First-principles data

spinel GeNi$_{2}$O$_{4}$, neutral nickel vacancy defect (VNi), 28-atom simulation cell, with respect to the elemental phases by r2SCAN+rVV10 (remark: doubtful: it includes the strain energy of another functional's geometry) -> formation energy 3.96 eV
wurtzite GaP, (11-20) facet, 9.6 Å thick film by PBE+D3(BJ) -> electron affinity 3.87 eV [observed: GaP (zincblende, F-43m): electron affinity 3.8 eV (298 K)]